First-principles data

| crystal | symmetry | case | method | remark | result |
|---|---|---|---|---|---|
| zinc-blende BP | F-43m | Ba on B's site | DD-RSH-CAM | this method missed its lab check on levels | ZPL position for hole capture by a center of charge -1 1.13 eV |
| magnesium aluminium oxide spinel | Fd-3m, no. 227 | Ru_Al | DD-RSH-CAM | - | ZPL energy for electron capture by the +1 charge state 5.23 eV; lattice relaxation energy for electron capture by the +1 charge state 1.08 eV; average phonon energy ⟨ħω⟩ for electron trapping at a defect of charge +1 91 meV; lower bound on the HR factor for electron capture at charge +1 11.9; classical ΔEb for nonradiative electron capture at charge +1 3.97 eV; Eem (radiative e⁻ capture, initial charge +1) 4.15 eV |
| AsGeSe | Pnna, no. 52 | Pd_i | HSE06 | a lower state may be missing; this method missed its lab check on levels | ZPL energy for electron capture by the +1 charge state 1.47 eV; lattice relaxation energy for electron capture by the +1 charge state 0.33 eV; average phonon energy ⟨ħω⟩ for electron trapping at a defect of charge +1 12 meV; classical ΔEb for nonradiative electron capture at charge +1 1.00 eV; Eem (radiative e⁻ capture, initial charge +1) 1.14 eV; luminescence band width at 300 K for capture of an electron by the defect with charge +1 0.31 eV |
| Ga7AlAs8 | F-43m | Rh on Ga's site, an ordered alloy, on the 4a site with 4 As neighbours at a mean 2.46 Å | r2SCAN with HSE06 band edges | - | ZPL position for hole capture by a center of charge -1 0.86 eV |
| MgZnSe2 | P-4m2 | Ta on Mg's site, an ordered alloy | HSE06 | - | ZPL energy for electron capture by the +2 charge state 1.67 eV; lattice relaxation energy for electron capture by the +2 charge state 0.33 eV; average phonon energy ⟨ħω⟩ for electron trapping at a defect of charge +2 27 meV; lower bound on the HR factor for electron capture at charge +2 12.1; classical ΔEb for nonradiative electron capture at charge +2 1.38 eV; Eem (radiative e⁻ capture, initial charge +2) 1.34 eV |
| ordered Mg0.75Cd0.25Te | P-43m, no. 215 | Rh_Cd, an ordered alloy | DD-RSH-CAM | - | ZPL position for hole capture by a center of charge -1 2.00 eV; Franck–Condon shift for hole capture at charge -1 0.31 eV; mean energy of the phonons coupled to hole capture by a centre of charge -1 23 meV; lower limit on the Huang–Rhys factor for hole capture by a center of charge -1 13.9; classical nonradiative hole-trapping barrier (defect charge -1 before capture) 2.28 eV; peak emission energy Eem for hole capture at charge -1 (if radiative) 1.69 eV |
| ordered Ge0.25Si0.75 | P-4m2, no. 115 | Ti_Ge, an ordered alloy | DD-RSH-CAM | this method missed its lab check on levels | ZPL position for hole capture by a center of charge -1 0.67 eV; Franck–Condon shift for hole capture at charge -1 0.05 eV; peak emission energy Eem for hole capture at charge -1 (if radiative) 0.62 eV; FWHM at 300 K of the luminescence from hole capture by a centre of charge -1 0.12 eV |
| α-diarsenic tritelluride | C2/m, no. 12 | Pd_As, on the 4i site with 6 Te neighbours at a mean 2.87 Å | r2SCAN+rVV10 with HSE06 band edges | this method missed its lab check on levels | ZPL position for hole capture by a center of charge 0 0.52 eV; Franck–Condon shift for hole capture at charge 0 0.14 eV; mean energy of the phonons coupled to hole capture by a centre of charge 0 13 meV; lower limit on the Huang–Rhys factor for hole capture by a center of charge 0 11.2; classical nonradiative hole-trapping barrier (defect charge 0 before capture) 0.26 eV; FWHM at 300 K of the luminescence from hole capture by a centre of charge 0 0.20 eV |
| GaAl3P4 | P-43m | H on P's site, an ordered alloy | r2SCAN with HSE06 band edges | - | ZPL position for hole capture by a center of charge +1 1.16 eV; Franck–Condon shift for hole capture at charge +1 0.64 eV; mean energy of the phonons coupled to hole capture by a centre of charge +1 38 meV; lower limit on the Huang–Rhys factor for hole capture by a center of charge +1 16.9; classical nonradiative hole-trapping barrier (defect charge +1 before capture) 0.10 eV; FWHM at 300 K of the luminescence from hole capture by a centre of charge +1 0.46 eV |
| alpha-molybdenum(IV) telluride | - | Ti_i | r2SCAN+rVV10 with HSE06 band edges | a lower state may be missing | ZPL position for hole capture by a center of charge +1 0.77 eV; Franck–Condon shift for hole capture at charge +1 0.06 eV; FWHM at 300 K of the luminescence from hole capture by a centre of charge +1 0.14 eV |
| AlSb | F-43m | Bi on Al's site | r2SCAN+rVV10 with HSE06 band edges | - | ZPL energy for electron capture by the +1 charge state 1.03 eV |
| 2H-MoS2 | P63/mmc | Cu on Mo's site | DD-RSH-CAM | this method missed its lab check on levels | ZPL position for hole capture by a center of charge -2 1.00 eV; Franck–Condon shift for hole capture at charge -2 0.04 eV; peak emission energy Eem for hole capture at charge -2 (if radiative) 0.97 eV; FWHM at 300 K of the luminescence from hole capture by a centre of charge -2 0.10 eV |
| zircon-type ZrSiO4 | - | vanadium incorporated on the Si sublattice | DD-RSH-CAM | this method missed its lab check on levels | ZPL energy for electron capture by the +1 charge state 4.48 eV; lattice relaxation energy for electron capture by the +1 charge state 1.37 eV; average phonon energy ⟨ħω⟩ for electron trapping at a defect of charge +1 107 meV; lower bound on the HR factor for electron capture at charge +1 12.8; classical ΔEb for nonradiative electron capture at charge +1 1.77 eV; Eem (radiative e⁻ capture, initial charge +1) 3.11 eV |
| cubic scandium sesquioxide | Ia-3, no. 206 | Ta_Sc, on the 24d site with 6 O neighbours at a mean 2.12 Å | DD-RSH-CAM | - | ZPL position for hole capture by a center of charge +1 5.46 eV; Franck–Condon shift for hole capture at charge +1 1.19 eV; mean energy of the phonons coupled to hole capture by a centre of charge +1 83 meV; lower limit on the Huang–Rhys factor for hole capture by a center of charge +1 14.3; classical nonradiative hole-trapping barrier (defect charge +1 before capture) 3.84 eV; peak emission energy Eem for hole capture at charge +1 (if radiative) 4.27 eV |
| HfZrO4 | P21 | Ce on Hf's site, an ordered alloy | HSE06 | not checked against measurements | ZPL position for hole capture by a center of charge -1 3.47 eV; Franck–Condon shift for hole capture at charge -1 0.99 eV; mean energy of the phonons coupled to hole capture by a centre of charge -1 75 meV; lower limit on the Huang–Rhys factor for hole capture by a center of charge -1 13.3; classical nonradiative hole-trapping barrier (defect charge -1 before capture) 1.55 eV; peak emission energy Eem for hole capture at charge -1 (if radiative) 2.48 eV |
| 2H-tungsten(IV) selenide | P63/mmc, no. 194 | Hf_W | HSE06 | - | ZPL energy for electron capture by the -1 charge state 0.76 eV; lattice relaxation energy for electron capture by the -1 charge state 0.02 eV; Eem (radiative e⁻ capture, initial charge -1) 0.74 eV; luminescence band width at 300 K for capture of an electron by the defect with charge -1 0.07 eV |
| ferroelectric lithium metatantalate | - | Pt_i | r2SCAN with HSE06 band edges | a lower state may be missing | ZPL position for hole capture by a center of charge 0 3.11 eV; Franck–Condon shift for hole capture at charge 0 1.44 eV; FWHM at 300 K of the luminescence from hole capture by a centre of charge 0 0.71 eV |
| BN | F-43m | Pd on B's site | DD-RSH-CAM | - | ZPL position for hole capture by a center of charge -1 3.72 eV; Franck–Condon shift for hole capture at charge -1 0.50 eV; mean energy of the phonons coupled to hole capture by a centre of charge -1 122 meV; lower limit on the Huang–Rhys factor for hole capture by a center of charge -1 4.1; classical nonradiative hole-trapping barrier (defect charge -1 before capture) 5.20 eV; peak emission energy Eem for hole capture at charge -1 (if radiative) 3.22 eV |
| Al7BN8 | Cm, no. 8 | Si_i, an ordered alloy | HSE06 | a lower state may be missing; not converged with the cell's size; this method missed its lab check on levels | ZPL position for hole capture by a center of charge +1 3.18 eV; Franck–Condon shift for hole capture at charge +1 0.97 eV; mean energy of the phonons coupled to hole capture by a centre of charge +1 101 meV; lower limit on the Huang–Rhys factor for hole capture by a center of charge +1 9.5; classical nonradiative hole-trapping barrier (defect charge +1 before capture) 1.27 eV; peak emission energy Eem for hole capture at charge +1 (if radiative) 2.22 eV |
| ordered AlSb0.125As0.875 | F-43m, no. 216 | B_i, an ordered alloy | r2SCAN with HSE06 band edges | a lower state may be missing; a charge may not be stable | ZPL position for hole capture by a center of charge 0 1.28 eV; Franck–Condon shift for hole capture at charge 0 0.90 eV |
| Al3N4Y | Cm, no. 8 | vanadium incorporated on the Y sublattice, an ordered alloy | DD-RSH-CAM | this method missed its lab check on levels | ZPL position for hole capture by a center of charge 0 2.41 eV; Franck–Condon shift for hole capture at charge 0 0.87 eV; mean energy of the phonons coupled to hole capture by a centre of charge 0 87 meV; lower limit on the Huang–Rhys factor for hole capture by a center of charge 0 9.9; classical nonradiative hole-trapping barrier (defect charge 0 before capture) 0.69 eV; peak emission energy Eem for hole capture at charge 0 (if radiative) 1.55 eV |
| rhombohedral barium metatitanate | R3m, no. 160 | Bi_Ba | r2SCAN with HSE06 band edges + a polaron self-interaction correction | - | ZPL position for hole capture by a center of charge 0 3.48 eV; Franck–Condon shift for hole capture at charge 0 0.48 eV; mean energy of the phonons coupled to hole capture by a centre of charge 0 83 meV; lower limit on the Huang–Rhys factor for hole capture by a center of charge 0 5.8; classical nonradiative hole-trapping barrier (defect charge 0 before capture) 4.66 eV; FWHM at 300 K of the luminescence from hole capture by a centre of charge 0 0.49 eV |
| stibnite diantimony trisulfide | - | vanadium incorporated on the Sb sublattice, on the 4c site with 5 S neighbours at a mean 2.70 Å | HSE06 | this method missed its lab check on levels | ZPL position for hole capture by a center of charge -1 0.93 eV; Franck–Condon shift for hole capture at charge -1 0.40 eV; mean energy of the phonons coupled to hole capture by a centre of charge -1 31 meV; lower limit on the Huang–Rhys factor for hole capture by a center of charge -1 13.0; classical nonradiative hole-trapping barrier (defect charge -1 before capture) 0.17 eV; peak emission energy Eem for hole capture at charge -1 (if radiative) 0.52 eV |
| hafnium(IV) oxide (HfO2) | Pca21, no. 29 | Fe_i | r2SCAN with HSE06 band edges | a lower state may be missing | ZPL energy for electron capture by the +3 charge state 3.91 eV; lattice relaxation energy for electron capture by the +3 charge state 0.90 eV; average phonon energy ⟨ħω⟩ for electron trapping at a defect of charge +3 68 meV; lower bound on the HR factor for electron capture at charge +3 13.2; classical ΔEb for nonradiative electron capture at charge +3 2.53 eV; luminescence band width at 300 K for capture of an electron by the defect with charge +3 0.63 eV |
| cristobalite-like germanium(IV) selenide | I-42d, no. 122 | W_i | DD-RSH-CAM | a lower state may be missing; this method missed its lab check on levels | ZPL position for hole capture by a center of charge +1 1.48 eV; Franck–Condon shift for hole capture at charge +1 0.22 eV; mean energy of the phonons coupled to hole capture by a centre of charge +1 21 meV; lower limit on the Huang–Rhys factor for hole capture by a center of charge +1 10.5; classical nonradiative hole-trapping barrier (defect charge +1 before capture) 1.76 eV; peak emission energy Eem for hole capture at charge +1 (if radiative) 1.25 eV |
| silicon carbodiimide nitride (Si2CN4) | Aea2, no. 41 | Ni_Si | HSE06 | this method missed its lab check on levels | ZPL energy for electron capture by the -1 charge state 3.25 eV; lattice relaxation energy for electron capture by the -1 charge state 0.87 eV; average phonon energy ⟨ħω⟩ for electron trapping at a defect of charge -1 113 meV; classical ΔEb for nonradiative electron capture at charge -1 1.63 eV; Eem (radiative e⁻ capture, initial charge -1) 2.38 eV; luminescence band width at 300 K for capture of an electron by the defect with charge -1 0.75 eV |
| antimonselite (diantimony triselenide) | - | vanadium incorporated on the Sb sublattice, on the 4c site with 5 Se neighbours at a mean 2.84 Å | DD-RSH-CAM | this method missed its lab check on levels | ZPL energy for electron capture by the 0 charge state 0.93 eV; lattice relaxation energy for electron capture by the 0 charge state 0.44 eV; average phonon energy ⟨ħω⟩ for electron trapping at a defect of charge 0 21 meV; lower bound on the HR factor for electron capture at charge 0 20.8; classical ΔEb for nonradiative electron capture at charge 0 0.13 eV; Eem (radiative e⁻ capture, initial charge 0) 0.49 eV |
| InAl3P4 | P-43m | Mn on In's site, an ordered alloy | r2SCAN with HSE06 band edges | this method missed its lab check on levels | ZPL energy for electron capture by the 0 charge state 1.64 eV; lattice relaxation energy for electron capture by the 0 charge state 0.28 eV; average phonon energy ⟨ħω⟩ for electron trapping at a defect of charge 0 38 meV; lower bound on the HR factor for electron capture at charge 0 7.4; classical ΔEb for nonradiative electron capture at charge 0 1.64 eV; luminescence band width at 300 K for capture of an electron by the defect with charge 0 0.31 eV |
| rhombohedral dibismuth triselenide | R-3m, no. 166 | Nb_Bi | HSE06 | this method missed its lab check on levels | ZPL position for hole capture by a center of charge +1 0.62 eV; Franck–Condon shift for hole capture at charge +1 0.22 eV; mean energy of the phonons coupled to hole capture by a centre of charge +1 20 meV; lower limit on the Huang–Rhys factor for hole capture by a center of charge +1 10.8; classical nonradiative hole-trapping barrier (defect charge +1 before capture) 0.19 eV; peak emission energy Eem for hole capture at charge +1 (if radiative) 0.40 eV |
| rhombohedral dibismuth tritelluride | R-3m, no. 166 | Co_i | r2SCAN+rVV10 with HSE06 band edges | a lower state may be missing; a charge may not be stable; this method missed its lab check on levels | ZPL energy for electron capture by the +2 charge state 0.55 eV; lattice relaxation energy for electron capture by the +2 charge state 0.21 eV; luminescence band width at 300 K for capture of an electron by the defect with charge +2 0.25 eV |
| zinc-blende ZnS | F-43m | interstitial Pt | HSE06 | a lower state may be missing; a charge may not be stable; this method missed its lab check on levels | ZPL energy for electron capture by the +1 charge state 2.60 eV; lattice relaxation energy for electron capture by the +1 charge state 0.36 eV; average phonon energy ⟨ħω⟩ for electron trapping at a defect of charge +1 35 meV; lower bound on the HR factor for electron capture at charge +1 10.2; classical ΔEb for nonradiative electron capture at charge +1 3.49 eV; Eem (radiative e⁻ capture, initial charge +1) 2.24 eV |
| ordered Mg0.25Zn0.75Se | P-43m, no. 215 | Sb_Mg, an ordered alloy | HSE06 | - | ZPL energy for electron capture by the +2 charge state 2.04 eV; lattice relaxation energy for electron capture by the +2 charge state 0.35 eV; average phonon energy ⟨ħω⟩ for electron trapping at a defect of charge +2 24 meV; lower bound on the HR factor for electron capture at charge +2 14.4; classical ΔEb for nonradiative electron capture at charge +2 2.06 eV; Eem (radiative e⁻ capture, initial charge +2) 1.69 eV |